Computed values

* Li3BP2O8 in P-1, calculated at 300 K: r²SCAN frequency below which heat is carried in 100 nm grains (50%) 80 cm-1, frequency below which heat is carried in 100 nm grains (90%) 335 cm-1
* Ga3AlP4 in I-42m, electrons: r²SCAN + spin-orbit coupling Seebeck coefficient at 300 K (doping 1e+18 per cm³) -524 μV/K, Seebeck coefficient at 300 K (doping 1e+19 per cm³) -328 μV/K, Seebeck coefficient at 300 K (doping 1e+20 per cm³) -147 μV/K, Seebeck coefficient at 300 K (doping 1e+21 per cm³) -43 μV/K
* Bi4SnS7 in P-3m1: r²SCAN+rVV10 energy above hull 42 meV/atom, cohesive energy 3.36 eV/atom, density 6.32 g/cm³, formation energy with spin-orbit coupling -0.318 eV/atom
* CrSbSe3 in Pnma: r²SCAN+rVV10 highest phonon frequency 282 cm-1, mean phonon frequency 154 cm-1, Debye temperature of the mean phonon frequency 295 K, widest phonon gap 0 cm-1, zero point energy 28.6 meV/atom, isochoric specific heat at 298 K 0.288 J/(g K)
* YInBr6 in C2: r²SCAN+rVV10 mean phonon frequency (Y) 143 cm-1, mean phonon frequency (In) 121 cm-1, mean phonon frequency (Br) 106 cm-1
* RbBe2F5 in C2: r²SCAN electron Frohlich coupling 4.94, electron polaron binding 225 meV, electron polaron mass 2.2 m_e, mean longitudinal polar phonon 42 meV
* Sm2Be2GeO7 in P-421m: r²SCAN refractive indices for light polarised (across c) 1.912, refractive indices for light polarised (along c) 1.867
* MnV(P2O7)2 in P1: r²SCAN+U and HSE06 (remark: signs depend on the cell's orientation) piezoelectric strain coefficient (d21) -0.4 pC/N, piezoelectric strain coefficient (d22) -1.7 pC/N, piezoelectric strain coefficient (d23) -0.2 pC/N, piezoelectric strain coefficient (d24) -4.1 pC/N, piezoelectric strain coefficient (d25) 1.4 pC/N, piezoelectric strain coefficient (d26) 2.9 pC/N